Calculated properties

When trigonal YGaBN3 [P3m1, No. 156] is calculated with DFT-PBE, the average electron effective mass is 0.23 m₀.
We ran LAK on orthorhombic Sn2AlLiO6 [Pmm2, No. 25] and found that its average electron effective mass is 0.27 m₀.
When BeHgZn2Te4 [C2] (+0.8% biaxial strain in the (001) plane) is calculated with DFT-PBEsol, the average electron effective mass is 0.08 m₀.
We ran vdW-DF-cx on tetragonal WTiO5 [I4mm, No. 107] (remark: doubtful) and found that its average electron effective mass is 0.36 m₀.
We ran revPBE on orthorhombic CSi2O6 [C222, No. 21] and found that its average electron effective mass is 0.55 m₀.
We ran DFT-r2SCAN on a 2D sheet of Zr2SSe3 (remark: doubtful) and found that its average electron effective mass is 0.44 m₀.
When Cd3MgSn2O8 [Pm] is calculated with DFT-PBEsol, the average electron effective mass is 0.18 m₀.
When monoclinic AlInSc3N5 [Cm, No. 8] (+3.6% (100) biaxial strain) is calculated with DFT-PBE, the average electron effective mass is 0.55 m₀.